compound, space group, case, functional, result
TiPdNiAl, F-43m, -, DFT-LDA, elastic stiffness constant C44 79.59 GPa; ν_VRH 0.387; longitudinal sound velocity vl (polycrystalline) 5.788 km/s; polycrystalline shear wave velocity 2.483 km/s; elastic Debye temperature θD 352.6 K
Cd3HgTl4Cl4, I-42m, +2.4% (001) biaxial strain, DFT (PBEsol), mean atomic volume 29 Å³ per atom